Cl substituting for Si at the Σ11 (113)[1-10] symmetric tilt grain boundary in fluorite CoSi2, one solute atom per 0.94 nm² by PBEsol (remark: not checked against measurements) => segregation energy from a substitutional site in bulk CoSi2 (negative if bound) (most stable site) -0.81 eV